Computed values

| Formula | System | Functional | Remark | Result |
|---|---|---|---|---|
| otherwise chlorine-covered silicon (001)-(2×1) surface | reaction H* + H* → H2(g) (recombinative desorption) at the two atoms of one dimer (Ge-H and Ge-H), 2.36 nm² cell | transition-state theory on RPBE//r2SCAN+rVV10 | r2SCAN+rVV10 missed its lab check on barriers | log₁₀ of the first-order rate constant for barrier crossing at 400 °C, in s⁻¹ -1.3; log₁₀ of the first-order rate constant for barrier crossing at 600 °C, in s⁻¹ 2.1; log₁₀ of the first-order rate constant for barrier crossing at 800 °C, in s⁻¹ 4.3; log₁₀ of the first-order rate constant for barrier crossing at 1000 °C, in s⁻¹ 5.8 |
| clean Si(001)-2×1 with −3.0% in-plane biaxial strain | reaction SiH2Cl2(g) → SiH2Cl* + Cl* (dissociative adsorption; the two halves go to the two atoms of one dimer) at whichever two nearby dimer atoms give the lowest path (bare Si and bare Si), 2.22 nm² cell | transition-state theory on r2SCAN+rVV10 | this method missed its lab check on barriers | log10 of the rate coefficient in s⁻¹ for crossing the barrier out of the adsorbed state at 800 °C 11.4; log10 of the rate coefficient in s⁻¹ for crossing the barrier out of the adsorbed state at 1000 °C 11.5 |